pristine C54 TiSi2(001), surface Ti atom (bonded to 8 Si, and to I of the adsorbate; level with the adsorbate-free surface's top heavy atom; one of 2 alike) beside intact adsorbed TiI4, areal coverage of 0.64 per square nanometer by r²SCAN ΔSCF on r²SCAN+rVV10 geometries (remark: its lab check passed, but had no case like this; the thin slab distorts; the surface is metastable, as it has a lower form; partly dissociated, with a bond stretched by over 18%; its calibration, in a metal, may not carry over) -> core-level Ti 2p3/2 binding energy (from the Fermi level, calibrated to one measured line) 453.99 eV
clean TiN(100) surface, surface Ti atom (bonded to 5 N, and to Al of the adsorbate; 0.2 Å below the adsorbate-free surface's top heavy atom) beside the adsorbed product of the step AlMe2(OiPr) → AlMe(OiPr)* + Me*, areal coverage of 0.86 per square nanometer by r²SCAN ΔSCF on r²SCAN+rVV10 geometries (remark: its lab check passed, but had no case like this; the program warned about the relaxation's electronic state; its calibration, in a metal, may not carry over; the product may have lower forms) -> core-level Ti 2p3/2 binding energy (from the Fermi level, calibrated to one measured line) 454.37 eV
hydroxylated anatase TiO2(001), with 4.7 terminal OH per nm², Ti atom (in C6H16N2Ti; bonded to 2 N, and to 2 O of the surface) of the adsorbed product of the step O-H* + O-Ti(NEtMe)3* → (O)2Ti(NEtMe)2* + HNEtMe (earlier: Ti(NEtMe)4 binds at O-H and loses NEtMe as HNEtMe), coverage 0.78 per nm² by r²SCAN ΔSCF on r²SCAN+rVV10 geometries (remark: its lab check passed, but had no case like this; the real surface's full reconstruction is left out; its calibration, in a metal, may not carry over; the product may have lower forms; less sure for a transition metal in a compound) -> core-level Ti 2p3/2 binding energy (from the vacuum level of the adsorbate-free surface, calibrated to one measured line) 461.82 eV
bare Ti(0001), surface Ti atom (bonded to 10 Ti, and to 2 C, 2 O and Mo of the adsorbate; 0.1 Å below the adsorbate-free surface's top heavy atom) beside reacted Mo(CO)6 (split into C4MoO4 (on Ti), C (on Ti), O (on Ti) and CO (on Ti)), coverage 0.84 per nm² by RPBE ΔSCF on r²SCAN+rVV10 geometries (remark: its lab check passed, but had no case like this; other products may be lower) -> core-level Ti 2p3/2 binding energy (from the Fermi level, calibrated to one measured line) 453.85 eV, core-level Ti 2p3/2 binding-energy shift (relative to the substrate's own line) 0.12 eV